Computed values

Within perturbation theory (r2SCAN), HgTeSe2 (space group C2/m) is found to have a high-frequency dielectric constant ε_∞ used in the AMSET calculation of 17.6.
Within perturbation theory (r2SCAN), K2Sn2O3 (space group I213) (temperature: 900, bands: hse06, carriers: electrons, doping: 19) is found to have a high-frequency dielectric constant ε_∞ used in the AMSET calculation of 4.7.
Mg2GeSiP4 (space group I-4) was studied in perturbation theory (r2SCAN), where its high-frequency dielectric constant ε_∞ used in the AMSET calculation equals 8.1.
Within perturbation theory (r2SCAN), K3AsSe3 (space group P213) is found to have a high-frequency dielectric constant ε_∞ used in the AMSET calculation of 3.9.
Within perturbation theory (r2SCAN), KCuSe (space group P63/mmc) is found to have a high-frequency dielectric constant ε_∞ used in the AMSET calculation of 6.5.
Within perturbation theory (r2SCAN), defect chalcopyrite zinc indium telluride is found to have a high-frequency dielectric constant ε_∞ used in the AMSET calculation of 8.5.
Within perturbation theory (r2SCAN), Ba3In2Te2S4 (space group Imm2) (temperature: 900, bands: hse06, carriers: holes, doping: 19) is found to have a high-frequency dielectric constant ε_∞ used in the AMSET calculation of 5.3.
Within perturbation theory (r2SCAN), Cd4ZnTe5 (space group I-4) (temperature: 900, bands: hse06, carriers: electrons, doping: 19) is found to have a high-frequency dielectric constant ε_∞ used in the AMSET calculation of 7.6.
Within perturbation theory (r2SCAN), LaTeCl (space group P4/nmm) is found to have a high-frequency dielectric constant ε_∞ used in the AMSET calculation of 7.5.
Within perturbation theory (r2SCAN), Ag3VO4 (silver orthovanadate) (space group C2/c) is found to have a high-frequency dielectric constant ε_∞ used in the AMSET calculation of 5.7.
BaZn(CO3)F2 (space group P63/m) was studied in perturbation theory (r2SCAN), where its high-frequency dielectric constant ε_∞ used in the AMSET calculation equals 2.8.
Within perturbation theory (r2SCAN), wurtz-stannite Cu2CdSiS4 (temperature: 300, bands: hse06, carriers: holes, doping: 19) is found to have a high-frequency dielectric constant ε_∞ used in the AMSET calculation of 6.7.
Sr4BiAsO (space group I4mm) was studied in perturbation theory (r2SCAN), where its high-frequency dielectric constant ε_∞ used in the AMSET calculation equals 7.3.
Bi2SeS2 (space group Pnma) (temperature: 600, bands: hse06, carriers: electrons, doping: 19) was studied in perturbation theory (r2SCAN), where its high-frequency dielectric constant ε_∞ used in the AMSET calculation equals 12.8.
CuZn2AlTe4 (space group I-42m) was studied in perturbation theory (r2SCAN), where its high-frequency dielectric constant ε_∞ used in the AMSET calculation equals 8.2.
Hg2Zn2TeS3 (space group C2) was studied in perturbation theory (r2SCAN), where its high-frequency dielectric constant ε_∞ used in the AMSET calculation equals 8.0.
Cu2ZnSnS4 (CZTS) (space group Pmn21) was studied in perturbation theory (r2SCAN), where its high-frequency dielectric constant ε_∞ used in the AMSET calculation equals 8.8.
Within perturbation theory (r2SCAN), Zn3SeS2 (space group Cc) is found to have a high-frequency dielectric constant ε_∞ used in the AMSET calculation of 5.8.
K2Ni3Se4 (space group Fddd) was studied in perturbation theory (r2SCAN), where its high-frequency dielectric constant ε_∞ used in the AMSET calculation equals 7.7.
As2S5 (arsenic pentasulfide) (space group Fdd2) was studied in perturbation theory (r2SCAN), where its high-frequency dielectric constant ε_∞ used in the AMSET calculation equals 5.4.
Within perturbation theory (r2SCAN), CdZn2Se3 (space group Cc) is found to have a high-frequency dielectric constant ε_∞ used in the AMSET calculation of 6.5.
Within perturbation theory (r2SCAN), BiGa2Se4 (space group P4/nnc) (temperature: 900, bands: hse06, carriers: electrons, doping: 19) is found to have a high-frequency dielectric constant ε_∞ used in the AMSET calculation of 8.0.
Within perturbation theory (r2SCAN), Ag2CdGeTe4 (space group I-4) is found to have a high-frequency dielectric constant ε_∞ used in the AMSET calculation of 11.8.
stannite silver zinc tin sulfide was studied in perturbation theory (r2SCAN), where its high-frequency dielectric constant ε_∞ used in the AMSET calculation equals 6.9.
Li2HgGeO4 (space group I-42m) was studied in perturbation theory (r2SCAN), where its high-frequency dielectric constant ε_∞ used in the AMSET calculation equals 4.0.
Within perturbation theory (r2SCAN), RbBi4Se7 (space group C2/m) is found to have a high-frequency dielectric constant ε_∞ used in the AMSET calculation of 10.2.
Within perturbation theory (r2SCAN), Sr3P4 (space group Fdd2) is found to have a high-frequency dielectric constant ε_∞ used in the AMSET calculation of 8.2.
Within perturbation theory (r2SCAN), Nb2Se9 (space group P-1) is found to have a high-frequency dielectric constant ε_∞ used in the AMSET calculation of 8.5.
Within perturbation theory (r2SCAN), thallium indium disulfide-III is found to have a high-frequency dielectric constant ε_∞ used in the AMSET calculation of 8.9.
HgIn2S4 (mercury indium sulfide) (space group Fd-3m) was studied in perturbation theory (r2SCAN), where its high-frequency dielectric constant ε_∞ used in the AMSET calculation equals 7.6.
Within perturbation theory (r2SCAN), BaCaSn (space group Pnma) (temperature: 300, bands: hse06, carriers: electrons, doping: 19) is found to have a high-frequency dielectric constant ε_∞ used in the AMSET calculation of 14.2.
Within perturbation theory (r2SCAN), Na2PdO2 (space group Immm) is found to have a high-frequency dielectric constant ε_∞ used in the AMSET calculation of 4.2.